Ta3Ru2CN4 (space group P3m1) by PET-OMat-S (machine-learned potential) -> cell volume per atom 10.9 A^3/atom
C4H10F4SiS2 (space group P2_1/c) by r2SCAN+D3(BJ) -> cell volume per atom 9.8 A^3/atom